| compound | symmetry | functional | elastic shear modulus [GPa] | Young's modulus E [GPa] |
|---|---|---|---|---|
| Li2CdSiTe4 | I-42m | r2SCAN+rVV10 | 12 | 32 |
| Sc<sub>2</sub>Ni<sub>3</sub>Ge<sub>4</sub> | Cmce, orthorhombic | r2SCAN | 64 | 165 |
| Sc<sub>7</sub>Rh<sub>2</sub>Te<sub>2</sub> | Imm2, orthorhombic | PBEsol | 37 | 96 |
| lithium hexaboride | Pm-3m, cubic | r2SCAN | 72.1 | 185 |